Computed values

Calculations on Si on Zr's site next to a vacancy of O in monoclinic ZrO2 (P21/c) (charge -1, spin 1/2, on the O site with 3 Zr at a mean 2.09 Å, about C1 symmetry, nucleus: Zr with 6 O at 2.03 to 2.31 Å and 1 Si at 2.77 Å, 2.77 Å from the atom with the most spin) with PBEsol on HSE06 geometries (remark: the isotropic part lacks core polarization) yield a b(⁹¹Zr) (axial hf coupling, A∥ = a + 2b) of -9.50 MHz.